First-principles data

Crystal, Symmetry, System, Theory, Result
InCuAuY, F-43m, "(110) slab, thickness t = 4.8 Å", r2SCAN, surface energy γ 1.11 J/m2
RhTa, P4/nmm, "tin replacing tantalum, 1 of 16 replaced", PET-OMat-S (machine-learned potential), ΔE_sub 0.99 eV